According to r2SCAN+rVV10, Cr2AlC (10-10) deposited on NdGa2 (10-11), coincidence cell 3 has an interface separation energy of 1.80 J/m2, a minimum atom–atom distance between film and substrate of 2.27 Å and a junction contact potential of 0.504 eV.
According to r2SCAN+rVV10, ThP (100) deposited on Ag3PO4 (100) (remark: this method failed a lab check: work of separation) has an interface separation energy of 2.31 J/m2.
According to r2SCAN+rVV10, Pm-3m NbRh3(100) on Fm-3m TiN(100), fit 2 has an interface separation energy of 2.74 J/m2, a minimum atom–atom distance between film and substrate of 2.10 Å and a junction contact potential of 1.92 eV.
At the r2SCAN+rVV10 level, Xe (111) deposited on GeSb2Te4 (0001) shows an interface separation energy of 0.176 J/m2, a minimum atom–atom distance between film and substrate of 4.37 Å and an interfacial dipole shift of -0.133 eV.
According to r2SCAN+rVV10, AlInAs2 (112) [zincblende (110)] deposited on KI (100), coincidence cell 2 has an interface separation energy of 0.206 J/m2, a minimum atom–atom distance between film and substrate of 3.04 Å and an interfacial dipole shift of 0.732 eV.
According to r2SCAN+rVV10, Ca (001) on top of Al-ended 211 MAX-structured Ti2AlN (0001) has a work of interfacial separation per unit area of 1.47 J/m2, an interfacial work of adhesion (bounded above by 2γ of the metal) of 1.10 J/m2, a Young contact angle θY of 0 deg and a separation between the metal and substrate slabs of 2.49 Å.
At the r2SCAN+rVV10 level, Ru4Si3 (010) deposited on CdCN2 (01-12) (remark: this method failed a lab check: work of separation) shows an interface separation energy of 1.08 J/m2.
At the r2SCAN+rVV10 level, hexagonal MoTe2 (0001) deposited on MgAl2Se4 (0001) shows an interface separation energy of 0.244 J/m2, a minimum atom–atom distance between film and substrate of 3.77 Å and an interfacial dipole shift of 0.0541 eV.
According to r2SCAN+rVV10, HgCdTe2 (001) [zincblende (100)] deposited on MgSb2O6 (100) has an interface separation energy of 0.497 J/m2, a minimum atom–atom distance between film and substrate of 2.73 Å and an interfacial dipole shift of -0.933 eV.
At the r2SCAN+rVV10 level, TaC (100) deposited on NdPt2 (100) shows an interface separation energy of 2.20 J/m2, a minimum atom–atom distance between film and substrate of 2.14 Å and a junction contact potential of -0.693 eV.
At the r2SCAN+rVV10 level, tetragonal MoO2 (001) deposited on bcc W (100) shows an interface separation energy of 4.56 J/m2, a minimum atom–atom distance between film and substrate of 1.84 Å and a junction contact potential of 0.153 eV.
According to r2SCAN+rVV10, Ir (110) deposited on Sc2S3 (001) (remark: this method failed a lab check: work of separation) has an interface separation energy of 2.09 J/m2.
At the r2SCAN+rVV10 level, I4/mcm V5Si3(100) on Fd-3m TiW(100) [bcc (100)] shows an interface separation energy of 5.59 J/m2, a minimum atom–atom distance between film and substrate of 2.56 Å and a junction contact potential of 0.0204 eV.
According to r2SCAN+rVV10, CoSi2 (111) deposited on BaO (100) (remark: this method failed a lab check: work of separation) has an interface separation energy of 1.01 J/m2.
According to r2SCAN+rVV10, MnPS3 (001) deposited on ZnGa2O4 (111) has an interface separation energy of 0.691 J/m2, a minimum atom–atom distance between film and substrate of 2.32 Å and an interfacial dipole shift of -1.02 eV.
At the r2SCAN+rVV10 level, Ba3As2O8 (01-12) deposited on TaON (111) shows an interface separation energy of 0.959 J/m2, a minimum atom–atom distance between film and substrate of 2.09 Å and an interfacial dipole shift of -1.77 eV.
At the r2SCAN+rVV10 level, P-3m1 CaI2(0001) on I-42d CuGaS2(110) shows an interface separation energy of 0.192 J/m2, a minimum atom–atom distance between film and substrate of 3.64 Å and an interfacial dipole shift of -0.172 eV.
At the r2SCAN+rVV10 level, hexagonal MoTe2 (0001) deposited on Rb2SnCl6 (111) shows an interface separation energy of 0.269 J/m2, a minimum atom–atom distance between film and substrate of 3.90 Å and an interfacial dipole shift of 0.123 eV.
According to r2SCAN+rVV10, I4/m Ti5Se4(110) on Fm-3m TiN(100) has an interface separation energy of 1.05 J/m2, a minimum atom–atom distance between film and substrate of 2.15 Å and a junction contact potential of 0.677 eV.
At the r2SCAN+rVV10 level, Ge (100) deposited on tetragonal GeO2 (100) shows an interface separation energy of 1.04 J/m2, a minimum atom–atom distance between film and substrate of 1.88 Å and an interfacial dipole shift of -1.70 eV.
At the r2SCAN+rVV10 level, Pm-3n Nb3Te(110) on R-3m NaInSe2(01-12) (remark: this method failed a lab check: work of separation) shows an interface separation energy of 2.98 J/m2.
At the r2SCAN+rVV10 level, Fm-3m NiSi2(111) on P6/mmm BaAg5(0001), fit 2 shows an interface separation energy of 1.94 J/m2, a minimum atom–atom distance between film and substrate of 2.44 Å and a junction contact potential of 0.636 eV.
According to r2SCAN+rVV10, P-3m1 ZrSe2(0001) on Cm AlGa3N4(010) [wurtzite (11-20)] has an interface separation energy of 0.343 J/m2, a minimum atom–atom distance between film and substrate of 2.99 Å and an interfacial dipole shift of -0.0567 eV.
According to r2SCAN+rVV10, Im-3m Mo(110) on Pnma YScO3(001), fit 2 (remark: this method failed a lab check: work of separation) has an interface separation energy of 2.20 J/m2.